Computed values

cubic ordered Ga₀.₂₅Al₀.₇₅N (P4̄3m), under biaxial strain of -2% in the (001) plane by GGA-PBE => E(ε) − E(0) 7.826 meV/atom, average in-plane stress (σxx + σyy)/2 (tensile > 0) -5.852 GPa
molybdenum selenide (MoSe₂), 2D sheet, uniaxially strained by -0.5% along a shortest lattice vector by GGA-PBE => ionization potential 5.32 eV
platinum sulfide (PtS₂), 2D sheet, fixed PtSe₂ cell by HSEsol => conduction band minimum below the vacuum level 4.69 eV
CuTe₂Cl, 2D sheet, in-plane strain: +2.4%, biaxial by r²SCAN => ionization potential 5.32 eV